crystal	system	functional	remark	result
amorphous multicomponent oxide with In, Ga and Zn cations in a mole ratio of 2:1:1	Zn atom (bonded to 4 O; 2.87 Å from the defect) at an O vacancy (charge +2; the missing O was bonded to 3 In and 1 Zn; nearest metals In at 2.2 Å, In at 2.2 Å, In at 2.4 Å, Zn at 2.9 Å and In at 3.6 Å)	r²SCAN	such values missed their lab check; a learned potential made the glass; includes a lasting rearrangement of the glass	quadrupole coupling C_Q of ⁶⁷Zn -32.2 MHz; field-gradient asymmetry η 0.42
amorphous multicomponent oxide with In, Ga and Zn cations in a mole ratio of 1:1:4	Zn atom (bonded to 5 O; 2.88 Å from the defect) at interstitial H (charge -1; as H on metal; nearest metals Zn at 1.7 Å, Zn at 1.8 Å, Zn at 2.2 Å, Zn at 2.7 Å and Zn at 2.9 Å)	HSE06 on r2SCAN geometries	such values missed their lab check; a learned potential made the glass; usually not the lowest form at this charge	quadrupole coupling C_Q of ⁶⁷Zn -18.0 MHz
non-crystalline In-Zn oxide of metal composition In:Zn = 1:3	Zn atom (bonded to 4 O; 3.16 Å from the defect) at an O vacancy holding one H (charge +1; as H on metal; the missing O was bonded to 2 In and 2 Zn; nearest metals Zn at 1.8 Å, Zn at 2.3 Å, In at 2.5 Å, In at 2.6 Å and Zn at 2.8 Å)	r²SCAN	such values missed their lab check; a learned potential made the glass	quadrupole coupling C_Q of ⁶⁷Zn 17.4 MHz; field-gradient asymmetry η 0.42
amorphous In-Ga-Zn oxide (In:Ga:Zn = 2:2:1)	Zn atom (bonded to 4 O at 1.91 to 2.12 Å), defect-free, quenched sample 3	LAK on r2SCAN geometries	such values missed their lab check; a learned potential made the glass	quadrupole coupling C_Q of ⁶⁷Zn 21.3 MHz
amorphous InGaZnO4	Zn atom (bonded to 4 O; 3.17 Å from the defect) at an O vacancy (charge +2; the missing O was bonded to 2 In and 2 Zn; nearest metals Zn at 2.0 Å, In at 2.2 Å, In at 2.5 Å, Zn at 2.6 Å and Ga at 3.1 Å)	r²SCAN	such values missed their lab check; a learned potential made the glass; includes a lasting rearrangement of the glass	quadrupole coupling C_Q of ⁶⁷Zn -32.2 MHz; field-gradient asymmetry η 0.63
amorphous In-Ga-Zn oxide (In:Ga:Zn = 3:1:1)	Zn atom (bonded to 4 O and 1 H; to 5 O without the defect; 1.87 Å from the defect) at an O vacancy holding two H (charge 0; as two H on metals; the missing O was bonded to 1 In and 3 Zn; nearest metals Zn at 1.9 Å, Zn at 2.1 Å, In at 2.1 Å, Zn at 2.8 Å and Zn at 3.3 Å)	HSE06 on r2SCAN geometries	such values missed their lab check; a learned potential made the glass	quadrupole coupling C_Q of ⁶⁷Zn -22.2 MHz
non-crystalline In-Zn oxide of metal composition In:Zn = 1:5	Zn atom (with a share of the trapped electrons; neighbours O at 1.90 and 2.08 Å; nearest metal Zn at 2.73 Å; 2.59 Å from the defect) at an O vacancy holding one H (charge -1; as H on metal; the missing O was bonded to 4 Zn; nearest metals Zn at 1.8 Å, Zn at 1.9 Å, Zn at 2.4 Å, Zn at 2.6 Å and Zn at 3.2 Å)	HSE06 on r2SCAN geometries	such values missed their lab check; a learned potential made the glass; it may ionize in a larger cell; metals trap two of the electrons, and in HSE06 such forms are almost never as stable as charge +1; the sign means little, as η is near 1	quadrupole coupling C_Q of ⁶⁷Zn 37.4 MHz; field-gradient asymmetry η 0.91
amorphous multicomponent oxide with In, Ga and Zn cations in a mole ratio of 3:2:1	Zn atom (bonded to 4 O and 1 H; to 5 O without the defect; 1.92 Å from the defect) at an O vacancy holding two H (charge +2; as one H on metal and a hydroxyl; the missing O was bonded to 2 In and 1 Zn; nearest metals In at 1.9 Å, Zn at 2.3 Å, In at 2.6 Å, Ga at 2.9 Å and Ga at 3.3 Å)	r²SCAN	such values missed their lab check; a learned potential made the glass	quadrupole coupling C_Q of ⁶⁷Zn 23.1 MHz; field-gradient asymmetry η 0.63
amorphous In-Ga-Zn oxide (In:Ga:Zn = 2:1:3)	Zn atom (bonded to 5 O; to 4 O without the defect; 2.91 Å from the defect) at interstitial H (charge -1; as a hydroxyl; nearest metals Zn at 2.5 Å, Zn at 2.6 Å, In at 2.7 Å, In at 2.9 Å and Zn at 2.9 Å)	HSE06 on r2SCAN geometries	such values missed their lab check; a learned potential made the glass; it may ionize in a larger cell; metals trap two of the electrons, and in HSE06 such forms are almost never as stable as charge +1	quadrupole coupling C_Q of ⁶⁷Zn 21.0 MHz
amorphous multicomponent oxide with In, Ga and Zn cations in a mole ratio of 1:1:2	Zn atom (bonded to 4 O; 2.91 Å from the defect) at an O vacancy (charge 0; the missing O was bonded to 1 In, 1 Ga and 2 Zn; nearest metals Zn at 1.8 Å, Ga at 2.1 Å, In at 2.5 Å, Zn at 2.6 Å and Zn at 2.9 Å)	r²SCAN	such values missed their lab check; a learned potential made the glass	quadrupole coupling C_Q of ⁶⁷Zn 24.0 MHz; field-gradient asymmetry η 0.21
non-crystalline In-Zn oxide of metal composition In:Zn = 1:2	Zn atom (neighbours O at 1.88, 1.98 and 2.01 Å; H at 1.68 Å; nearest metal Zn at 2.88 Å; 1.68 Å from the defect) at an O vacancy holding two H (charge 0; as two H on metals; the missing O was bonded to 4 In; nearest metals In at 2.3 Å, In at 2.6 Å, In at 2.6 Å, In at 2.8 Å and Zn at 3.0 Å)	LAK on r2SCAN geometries	such values missed their lab check; a learned potential made the glass	quadrupole coupling C_Q of ⁶⁷Zn 14.5 MHz; field-gradient asymmetry η 0.65
amorphous multicomponent oxide with In, Ga and Zn cations in a mole ratio of 4:2:3	Zn atom (bonded to 4 O; 3.29 Å from the defect) at an O vacancy (charge 0; the missing O was bonded to 1 In and 2 Ga; nearest metals Ga at 1.5 Å, In at 1.7 Å, Ga at 2.9 Å, In at 3.0 Å and Zn at 3.2 Å)	HSE06 on r2SCAN geometries	such values missed their lab check; a learned potential made the glass	quadrupole coupling C_Q of ⁶⁷Zn -31.3 MHz